DFT results

one-shot HSE06 on r²SCAN+rVV10 orbitals and geometries run on free-standing HfO2 slab (parent phase: polar orthorhombic Pca21, orientation: (011), cation layers: 8), c as polar axis, positive polar surface functionalized with OH⁻ and negative one with H⁺, areal density 2 per 37 Å² each (remark: not checked against measurements; includes the effect of the field from its faces' net charge; it may have no barrier to the lower form; only metastable) finished: excess energy per surface area (mean of both faces, relative to the crystal and free H2O at 0 K) = 1.132 J/m², energy relative to the bulk monoclinic (P21/c) phase and free H2O at 0 K = 399.7 meV per cation